compound; case; theory; remark; result
oxygen vacancy (V_O) close to the interface between amorphous Al2O3 and amorphous SiO2; site in the amorphous Al2O3 film, 3.2 Å off interface 2, CN = 3 (Al); HISS; "one site in one model; a metastable level in HSE06; not converged with the cell's size; an unsure charge correction; a lower structure may be missing; the same calculation in HSE06 missed its lab check"; (+2/+1) charge transition level above the VBM of amorphous Al2O3 4.92 eV
near-interfacial In_i defect in an a-Al2O3/a-InGaZn4O7 stack; within amorphous InGaZn4O7, 0.7 Å off interface 2, attached to 5 O in charge state q = +3, to 5 O in charge state q = +1; DFT-HSE06; "one site in one model; one charge is only metastable; the glass itself may hold the carrier; includes a wider rearrangement of the stack; the defect moves or rebonds away from this site; not converged with the cell's size; this method missed its lab check"; "(+3/+1) charge transition level above the VBM of amorphous Al2O3 2.94 eV; EC − Et (+3/+1, a-Al2O3) 2.50 eV"